With r2SCAN+rVV10, we obtain for the reaction AlCl3 → AlCl2* + Cl* (dissociative adsorption) on uncovered W(110) surface (1.13 nm² cell) a zero-point energy correction to the activation energy from the adsorbed state of 0.00 eV, a zero-point correction to E$_{TS}$, with the separated reactants as the zero of energy of 0.00 eV, a ZPE shift of the initial-state adsorption energy (before reaction) of 0.01 eV and a change in zero-point energy from the separated reactants to the product of 0.01 eV.
Calculations on the etch step F2(g) → F (on a further Ge) + F (on its neighbour Ge and a further Ge), with the surface's Ge-Ge parted (the first reaction of F2 near the Si-Ge back bond of (*Ge)2SiF2; once the site has reacted with 1 F2) on F-terminated Si$_{0.5}$Ge$_{0.5}$(100)-(2×1) surface with one F per dimer atom (near the site: one Ge atom starts bonded to Si at 2.37, Ge at 2.43, Ge at 2.44, Ge at 2.44 Å, 1.22 nm² cell) with r2SCAN+rVV10 (remark: one random arrangement of the alloy) yield a zero-point correction to the activation barrier from the adsorbed state of -0.02 eV, a ZPE(TS) − ZPE(separated reactants) of 0.01 eV, a zero-point energy change upon adsorption prior to reaction of 0.02 eV and a ΔE$_{ZPE}$ for the reaction, from isolated reactants to product of 0.03 eV.
Calculations on the reaction SiH4 → SiH3* + H* (dissociative adsorption) on uncovered Al(111) surface (1.10 nm² cell) with r2SCAN+rVV10 yield a zero-point energy correction to the activation energy from the adsorbed state of -0.07 eV, a zero-point correction to E$_{TS}$, with the separated reactants as the zero of energy of -0.05 eV, a ZPE shift of the initial-state adsorption energy (before reaction) of 0.02 eV and a change in zero-point energy from the separated reactants to the product of -0.05 eV.
Calculations on the etch step *SbH + HCl(g) → Cl (on 1 Ga) + *SbH-H (HCl splitting its H-Cl bond; once the site has reacted with 1 HCl) on bare (110)-oriented GaSb substrate (1.58 nm² cell) with r2SCAN+rVV10 yield a ZPE correction to the activation energy from the adsorbed state of -0.09 eV, a ZPE correction to E$_{TS}$ (referenced to the separated reactants) of -0.06 eV, a zero-point energy term in the adsorption energy of the pre-reaction complex of 0.03 eV and a ΔZPE_rxn (separated reactants → product) of 0.01 eV.
Calculations on the etch step *Zr + *OH + HF(g) + NH3(g) → *Zr-F + H2O(g) + NH3(g) (HF turning OH into H2O, with NH3 as the proton's relay) on m-ZrO$_2$(001) with a bridging OH density of 7.5 nm⁻² (1.07 nm² cell) with r2SCAN+rVV10 (remark: the saddle covers only a later part of the step) yield a zero-point correction to the activation barrier (from the start of the path) of -0.11 eV and a ZPE correction to E$_{TS}$ (referenced to the separated reactants) of 0.13 eV.
Calculations on the etch step (*Ge)SiF3 + HF(g) + H2O(g) → *GeH + H2O(g) + SiF4(g) (HF breaking the last Si-Ge back bond, with H2O as the proton's relay) on Ge(111), with one H on each top Ge atom (1.25 nm² cell) with r2SCAN+rVV10 (remark: other bonds change too) yield a ZPE correction to the activation energy from the adsorbed state of -0.11 eV, a ZPE correction to E$_{TS}$ (referenced to the separated reactants) of 0.06 eV and a zero-point correction ΔE$_{ZPE}$ to the energy of reaction from isolated reactants to isolated products of 0.02 eV.
Calculations on the reaction O-V(NMe2)3* + H2O + H2O → O-V(NMe2)2(OH)* + HNMe2 + H2O (co-reactant's ligand exchange; following O-H* + V(NMe2)4 → O-V(NMe2)3* + HNMe2; the grafted V is bonded to one O of the surface) on α-cristobalite SiO$_2$(101) surface with a single-silanol density of 4.9 nm⁻² (1.63 nm² cell) with r2SCAN+rVV10 (remark: the reference surface isn't in its lowest form; the reference surface relaxed to a lower form) yield a zero-point energy correction to the activation energy from the adsorbed state of -0.05 eV, a zero-point correction to E$_{TS}$, with the separated reactants as the zero of energy of 0.11 eV, a zero-point correction to the co-adsorption energy of both molecules before reaction of 0.16 eV and a difference in zero-point energy between the separated products and the separated reactants (products minus reactants) of 0.05 eV.
With r2SCAN+rVV10, we obtain for the reaction SnCl2(g) + H* → SnHCl2* (insertion in a surface bond) at a surface Si atom on hydrogen-terminated Si(111) surface (1.15 nm² cell) a zero-point energy correction to the activation barrier from the adsorbed state of -0.04 eV, a ΔZPE‡ relative to the separated reactants of -0.04 eV, a ZPE(adsorbed pre-reaction complex) − ZPE(separated reactants) of -0.01 eV and a ZPE contribution to the product energy relative to the separated reactants of 0.00 eV.